Computed values

suspended 4-cation-layer-thick TiO₂ membrane cut parallel to the (001) plane of anatase (I41/amd), bare / r2SCAN+rVV10 (remark: not checked against measurements) / longitudinal surface stress along the 3.77 Å edge of the surface cell (negative if compressive) -1.29 N/m / surface stress σ_s perpendicular to the 3.77 Å cell vector (negative if compressive) 6.92 N/m / absolute value of the shear surface stress τ_xy with x parallel to the 3.77 Å lattice vector 0.01 N/m